formula & symmetry & theory & remark & formation energy from the elements [eV/atom] & lab value \\
\hline
Mg₂AuN & R3̄m & MS2 & doubtful: it includes the strain energy of another functional's geometry & -0.59 & - \\
BaMg₂Cu₂ & I4/mmm & LDA & doubtful: it includes the strain energy of another functional's geometry & 0.00 & - \\
HfTi₅N₆ & P4/mmm & HSE06 & - & -1.80 & - \\
Y4RuCo & I422 & PBEsol & - & -0.18 & - \\
YTiWIr₂ & I4̄m2 & r2SCAN & - & -0.66 & - \\
Mg₃PtSi₃Ge₂ & P6̄2m & HSE06 & - & -0.18 & - \\
SrCaCd₄Se₆ & C2 & r2SCAN & - & -1.20 & - \\
MgIrZn & I4mm & PBEsol & - & -0.25 & - \\
CaIn2O4 & Cmcm & HSE06 & - & -2.02 & - \\
CdAl₄P₄Se & R3m & MACE-MPA-0 (machine-learned potential) & - & -0.58 & - \\
Li2PbSnS2Se2 & C2 & TPSS & - & -0.84 & - \\
hafnon (HfSiO₄) & - & HSE06 & - & -3.39 & formation enthalpy = -2050.6 kJ/mol (hafnon (zircon structure), 298 K, drop solution calorimetry) \\
V₂B & I4/mcm & rMS-RPBEl & - & -0.58 & - \\
Ca₂AuCu₃ & Cm & r2SCAN+SOC & - & -0.30 & - \\
P2Se3 & P-3m1 & r2SCAN+D3(BJ) & - & 0.09 & - \\
Li₂GeF₆ & P3̄1m & RPA@r2SCAN & - & -2.90 & - \\
Mn₄Ni₄BiSb₃ & P4̄3m & r2SCAN & - & -0.32 & - \\
MgGe₂ & R3̄m & r2SCAN & - & -0.05 & - \\
Cs₃ClI₂ & P3̄m1 & r2SCAN & - & -2.00 & - \\
In₃Ga₂P₃As₂ & R3m & LDA & doubtful: it includes the strain energy of another functional's geometry & -0.24 & - \\
ZnY₂O₄ & Fd3̄m & optPBE-vdW & - & -3.05 & - \\
Pd2Si3 & P63/mmc & AM05 & - & -0.40 & - \\
Au₂Al₂SeS₃ & C2 & optB88-vdW & - & -0.74 & - \\
Ru3Ni2Al5 & P4/mmm & MACE-MPA-0 (machine-learned potential) & - & -0.68 & - \\
ScPdNiIn & F-43m & TPSS & - & -0.62 & - \\
Zr₂TiCu & P4/mmm & PBEsol & - & -0.08 & - \\
Ga₂AlPAs₂ & P3m1 & PBEsol & - & -0.39 & - \\
Ba₄SrAu₂S₂O₆ & C2/m & MACE-MPA-0 (machine-learned potential) & - & -1.82 & - \\
BaLu₂As₂ & I4/mmm & PBEsol & - & -0.97 & - \\
Sr₂Cu₂ZnO₂S₂ & I4/mmm & PBEsol & - & -1.52 & - \\
Ni₂PdGe & P4/mmm & MACE-MPA-0 (machine-learned potential) & - & -0.26 & - \\
CdHg₄Zn₃S₈ & P3m1 & OFR2 & - & -0.50 & - \\